Within HISS, NiCo2GeSi2 in P4mm, tetragonal (fixed RuCo2GeSi2 cell) is found to have a density of states N(E) averaged over approximately EF ± 0.2 eV of 0.184 states/eV per atom, a spin polarisation near the Fermi level of 30.40 % and a maximum site-projected spin moment of 1.212 μ_B. Within DFT (r2SCAN), LaY2NC2 in P-3m1, trigonal is found to have a density of states N(E) averaged over approximately EF ± 0.2 eV of 1.040 states/eV per atom.